{"formula": "amorphous In-Ga oxide (In:Ga = 1:5)", "case": "13 O atoms (those within 4 Å of the defect) at an O vacancy (charge 0; the missing O was bonded to 3 Ga; nearest metals Ga at 1.4 Å, Ga at 1.7 Å, Ga at 2.1 Å, Ga at 3.1 Å and Ga at 3.6 Å)", "xc": "r2SCAN", "remark": "not checked against measurements; a learned potential made the glass", "average initial-state O 1s core-level binding energy shift relative to the same atoms in the defect-free structure [eV]": 0.07}
{"formula": "amorphous indium gallium zinc oxide with an atomic ratio of In:Ga:Zn = 3:2:1", "case": "102 O atoms, quenched sample no. 6, free of defects", "xc": "r2SCAN", "remark": "not checked against measurements; a learned potential made the glass", "initial-state O 1s BE shift vs. the overall O mean, averaged over the 12 atoms with 3 In and 1 Zn nearest neighbors [eV]": -0.05, "mean O 1s core-level binding-energy shift in the initial-state approximation for the 6 sites bonded to 4 In, with respect to the mean of all O sites [eV]": -0.09, "initial-state O 1s BE shift vs. the overall O mean, averaged over the 13 atoms with 1 In and 2 Ga nearest neighbors [eV]": 0.14, "initial-state ⟨ΔE_B⟩ for O 1s (10 sites coordinated by 1 In, 1 Ga and 1 Zn, relative to ⟨E_B⟩ of all O sites) [eV]": -0.14}
{"formula": "In-Zn-O in the amorphous phase (In:Zn at. ratio 1:3)", "case": "12 non-hydroxyl O atoms (those within 4 Å of the defect) at interstitial H (charge -1; as a hydroxyl; nearest metals Zn at 2.2 Å, Zn at 2.4 Å, Zn at 2.5 Å, Zn at 2.5 Å and Zn at 2.6 Å)", "xc": "r2SCAN", "remark": "not checked against measurements; a learned potential made the glass; it may ionize in a larger cell; metals trap two of the electrons, and in HSE06 such forms are almost never as stable as charge +1; without the cell's charged background, about 0.2 eV higher per unit of positive charge", "average initial-state O 1s core-level binding energy shift relative to the same atoms in the defect-free structure [eV]": -0.20}
{"formula": "amorphous In-Ga-Zn oxide (In:Ga:Zn = 1:3:2)", "case": "12 O atoms (those within 4 Å of the defect) at an O vacancy (charge +2; the missing O was bonded to 1 In, 1 Ga and 2 Zn; nearest metals Ga at 2.0 Å, Zn at 2.1 Å, Zn at 2.5 Å, In at 2.7 Å and Ga at 3.5 Å)", "xc": "r2SCAN", "remark": "not checked against measurements; a learned potential made the glass; includes a lasting rearrangement of the glass; without the cell's charged background, about 0.2 eV higher per unit of positive charge", "average initial-state O 1s core-level binding energy shift relative to the same atoms in the defect-free structure [eV]": 0.30}
{"formula": "Ga-Zn-O in the amorphous phase (Ga:Zn at. ratio 2:1)", "case": "13 O atoms (those within 4 Å of the defect) at interstitial H (charge -1; as H on metal; nearest metals Ga at 1.5 Å, Ga at 3.3 Å, Zn at 3.3 Å, Ga at 3.3 Å and Ga at 3.4 Å)", "xc": "r2SCAN", "remark": "not checked against measurements; a learned potential made the glass; usually not the lowest form at this charge; includes a lasting rearrangement of the glass; without the cell's charged background, about 0.2 eV higher per unit of positive charge", "average initial-state O 1s core-level binding energy shift relative to the same atoms in the defect-free structure [eV]": 0.04}
{"formula": "a-InGaZnO4 (low density, 4.75 g/cc)", "case": "11 O atoms (those within 4 Å of the defect) at an O vacancy (charge +2; the missing O was bonded to 2 Ga and 2 Zn; nearest metals Ga at 1.7 Å, Zn at 2.1 Å, Ga at 2.5 Å, Zn at 2.7 Å and Ga at 3.1 Å)", "xc": "r2SCAN", "remark": "not checked against measurements; a learned potential made the glass; includes a lasting rearrangement of the glass; without the cell's charged background, about 0.2 eV higher per unit of positive charge", "average initial-state O 1s core-level binding energy shift relative to the same atoms in the defect-free structure [eV]": 0.26}
{"formula": "amorphous In-Ga oxide (In:Ga = 2:1)", "case": "14 non-hydroxyl O atoms (those within 4 Å of the defect) at interstitial H (charge +1; as a hydroxyl; nearest metals In at 2.5 Å, In at 2.6 Å, In at 2.8 Å, Ga at 2.8 Å and In at 3.1 Å)", "xc": "r2SCAN", "remark": "not checked against measurements; a learned potential made the glass; without the cell's charged background, about 0.2 eV higher per unit of positive charge", "average initial-state O 1s core-level binding energy shift relative to the same atoms in the defect-free structure [eV]": 0.16}
{"formula": "amorphous indium gallium zinc oxide with an atomic ratio of In:Ga:Zn = 2:1:3", "case": "11 non-hydroxyl O atoms (those within 4 Å of the defect) at interstitial H (charge +1; as a hydroxyl; nearest metals In at 2.4 Å, Zn at 2.4 Å, Zn at 2.5 Å, Zn at 2.6 Å and Zn at 2.7 Å)", "xc": "r2SCAN", "remark": "not checked against measurements; a learned potential made the glass; without the cell's charged background, about 0.2 eV higher per unit of positive charge", "average initial-state O 1s core-level binding energy shift relative to the same atoms in the defect-free structure [eV]": 0.06}
{"formula": "In-Zn-O in the amorphous phase (In:Zn at. ratio 1:5)", "case": "10 non-hydroxyl O atoms (those within 4 Å of the defect) at interstitial H (charge +1; as a hydroxyl; nearest metals Zn at 2.4 Å, Zn at 2.6 Å, Zn at 2.6 Å, Zn at 2.8 Å and Zn at 2.9 Å)", "xc": "r2SCAN", "remark": "not checked against measurements; a learned potential made the glass; includes a lasting rearrangement of the glass; without the cell's charged background, about 0.2 eV higher per unit of positive charge", "average initial-state O 1s core-level binding energy shift relative to the same atoms in the defect-free structure [eV]": -0.10}